1. La3SbTe2 in C2/c, antimony-121 Mössbauer spectra: r2SCAN+rVV10 Sb IS vs. InSb 1.21 mm/s, quadrupole coupling eQV_zz at the Sb site 0.57 mm/s, principal EFG component V_zz at the Sb site -1.29 ×10²¹ V/m², asymmetry parameter of the electric field gradient at Sb 0.13
2. Ba6BiSb2P in P21/c, antimony-121 Mössbauer spectra: r2SCAN+rVV10 Sb IS vs. InSb 0.86 mm/s, quadrupole coupling eQV_zz at the Sb site 2.87 mm/s, principal EFG component V_zz at the Sb site -6.55 ×10²¹ V/m², asymmetry parameter of the electric field gradient at Sb 0.62
3. Ba2GaSbS5 in Cmc21, antimony-121 Mössbauer spectra: r2SCAN+rVV10 Sb IS vs. InSb -7.59 mm/s, quadrupole coupling eQV_zz at the Sb site 8.00 mm/s, principal EFG component V_zz at the Sb site -18.2 ×10²¹ V/m², asymmetry parameter of the electric field gradient at Sb 0.03
4. Ag6AuSb in P-1, 121Sb Mössbauer spectrum: DFT (r2SCAN) Sb IS vs. InSb -1.61 mm/s, quadrupole coupling eQV_zz at the Sb site 0.78 mm/s, principal EFG component V_zz at the Sb site -1.78 ×10²¹ V/m², asymmetry parameter of the electric field gradient at Sb 0.16